Computed values

Q: What does r2SCAN+rVV10 give for Al$_{24.3}$Si$_{14.2}$O$_{54.7}$N$_{6.8}$ glass (remark: a learned potential made the glass)?
A: The electronic dielectric constant is 2.78 and the static dielectric constant is 8.12.

Task: estimate the r2SCAN+rVV10 result for antimony-selenium glass (42 at.% Sb and 58 at.% Se) (remark: a learned potential made the glass).
Answer: electronic dielectric constant 11.4 and static dielectric constant 33.0

Task: estimate the r2SCAN+rVV10 result for In$_{18.6}$Si$_{9.5}$Sn$_{8.4}$O$_{63.6}$ glass (remark: a learned potential made the glass).
Answer: electronic dielectric constant 3.71 and static dielectric constant 11.9

Task: estimate the r2SCAN+rVV10 result for arsenic-tellurium-sulfur glass (35 at.% As, 53 at.% Te and 12 at.% S) (remark: a learned potential made the glass).
Answer: electronic dielectric constant 14.5 and static dielectric constant 29.7

Task: estimate the r2SCAN+rVV10 result for amorphous Si93Zr7 oxynitride with 87% N (remark: a learned potential made the glass).
Answer: electronic dielectric constant 4.12 and static dielectric constant 8.98

Q: What does r2SCAN+rVV10 give for amorphous Zn44Ge30W20In6 oxide (remark: a learned potential made the glass)?
A: The electronic dielectric constant is 3.54 and the static dielectric constant is 12.2.

Q: What does r2SCAN+rVV10 give for In$_{27.3}$Si$_{8.2}$Zn$_{3.5}$O$_{60.9}$ glass (remark: a learned potential made the glass)?
A: The electronic dielectric constant is 3.88 and the static dielectric constant is 13.5.

Task: estimate the r2SCAN+rVV10 result for Si$_{28.5}$Al$_{5.8}$O$_{65.7}$ glass (remark: a learned potential made the glass).
Answer: electronic dielectric constant 2.21 and static dielectric constant 4.23